DFT results

Task: estimate the vdW-DF result for a neutral V$_{\mathrm{C}}$ center in YC$_{6}$ in P6$_{3}$/mmc (42-atom supercell).
Answer: density of states within about 0.4 eV of the Fermi level 0.215 states/eV per atom

Task: estimate the PBEsol result for a Cr$_{\mathrm{Mn}}$ center in MnS (manganese monosulfide) in Fm-3m (x_Cr = 25%) (remark: not the ground state).
Answer: density of states within about 0.4 eV of the Fermi level 0.645 states/eV per atom, spin polarisation near the Fermi level -5.94 %, net spin moment of the cell 16.11 μB and largest spin moment on one atom 3.823 μB

Task: estimate the PBEsol result for a neutral Ta vacancy in TaVN in P4/nmm (24-atom cell).
Answer: density of states within about 0.4 eV of the Fermi level 0.555 states/eV per atom

Task: estimate the PBE result for PtS$_{2}$ (platinum(IV) sulfide) in Pa-3.
Answer: density of states within about 0.4 eV of the Fermi level 0.639 states/eV per atom

Q: What does LDA give for a Bi$_{\mathrm{Se}}$ center (site 1 of 4) in TiMoS$_{2}$Se$_{2}$ in P3m1 (1 of 12 replaced)?
A: The density of states within about 0.4 eV of the Fermi level is 0.405 states/eV per atom.

Q: What does PBE give for Hf$_{2}$Mo$_{2}$C$_{3}$ in R3m?
A: The density of states within about 0.4 eV of the Fermi level is 0.449 states/eV per atom.

Q: What does r²SCAN give for TaNbN$_{2}$ in Cm?
A: The density of states within about 0.4 eV of the Fermi level is 0.115 states/eV per atom.

Q: What does PBEsol give for RhCu$_{2}$Ni in Pmm2?
A: The density of states within about 0.4 eV of the Fermi level is 1.094 states/eV per atom.

Q: What does PBE give for a substitutional B impurity at the Cu site (site 3 of 3) in copper(II) oxide in P6$_3$mc, No. 186 (1 in 18)?
A: The density of states within about 0.4 eV of the Fermi level is 1.004 states/eV per atom, the spin polarisation near the Fermi level is -11.09 %, the net spin moment of the cell is 4.124 μB and the largest spin moment on one atom is 0.297 μB.

Q: What does PBEsol give for a Mo$_{\mathrm{Ti}}$ center in TiHfCN in I-4m2 (1 of 8 replaced)?
A: The density of states within about 0.4 eV of the Fermi level is 0.279 states/eV per atom.

Task: estimate the PW91 result for HfOs2 in P63/mmc.
Answer: density of states within about 0.4 eV of the Fermi level 0.893 states/eV per atom

Task: estimate the LDA result for Sc2NbVAl4Sb4 in C222.
Answer: density of states within about 0.4 eV of the Fermi level 0.554 states/eV per atom

Task: estimate the PBEsol result for Ir$_{2}$AlGa in P4/mmm.
Answer: density of states within about 0.4 eV of the Fermi level 0.282 states/eV per atom and highest zone-centre vibration of the computed cell 320.2 cm⁻¹

Q: What does r2SCAN+D3(BJ) give for a Hf$_{\mathrm{Y}}$ center in YSc$_{4}$N$_{5}$ in I4/mmm (1 of 5 replaced)?
A: The density of states within about 0.4 eV of the Fermi level is 0.071 states/eV per atom.

Q: What does PBEsol give for CoSi2 in R-3m (under -2.25% of biaxial strain in the (111) plane)?
A: The density of states within about 0.4 eV of the Fermi level is 0.347 states/eV per atom.

Q: What does PBEsol give for PtNi3Si4 in Pmc21?
A: The density of states within about 0.4 eV of the Fermi level is 0.277 states/eV per atom.

Task: estimate the TPSS result for a neutral H$_{\mathrm{i}}$ center in HfZrSe$_{2}$Te$_{2}$ in P3m1 (24-atom supercell).
Answer: density of states within about 0.4 eV of the Fermi level 0.261 states/eV per atom

Task: estimate the PBEsol result for a neutral V$_{\mathrm{Si}}$ center (9-fold site) in WRuSi in P31m (27-atom supercell) (remark: doubtful: the average over energy may be far from the value at the Fermi level itself, and can even change the other way).
Answer: density of states within about 0.4 eV of the Fermi level 0.826 states/eV per atom

Task: estimate the LDA result for FeW$_{3}$Co$_{2}$Ni$_{2}$ in Cmm2.
Answer: density of states within about 0.4 eV of the Fermi level 0.956 states/eV per atom, spin polarisation near the Fermi level 0.15 % and largest spin moment on one atom 1.488 μB

Q: What does PBE give for the (001) surface of CoNiAs2 in Pnnm (9.1 Å film)?
A: The density of states within about 0.4 eV of the Fermi level is 0.691 states/eV per atom.

Task: estimate the LAK result for Pd substituting for Co (next to 4 Si and 4 V) in Co3V2Si4 in P-3m1 (16.7% Pd).
Answer: density of states within about 0.4 eV of the Fermi level 0.507 states/eV per atom

Task: estimate the PBEsol result for PtNiTe$_{2}$ in P-3m1.
Answer: density of states within about 0.4 eV of the Fermi level 0.657 states/eV per atom

Q: What does rSCAN give for L12 PdNi$_{3}$?
A: The density of states within about 0.4 eV of the Fermi level is 1.321 states/eV per atom, the spin polarisation near the Fermi level is -78.09 % and the largest spin moment on one atom is 0.838 μB.

Task: estimate the r²SCAN result for a Pb$_{\mathrm{Ga}}$ center (site 2 of 4) in Ca$_{3}$Ga$_{8}$ in C2/m (1 of 24 replaced).
Answer: density of states within about 0.4 eV of the Fermi level 0.281 states/eV per atom